PBEsol+DMFT gives MnCu4Hg5 (space group P4/mmm) (+2.4% biaxial strain in the (001) plane) a highest long-lived on-site d-electron moment in the paramagnetic (PM) phase of 3.667 μ_B and a maximum short-time (τ = 0) d-shell moment of 3.755 μ_B.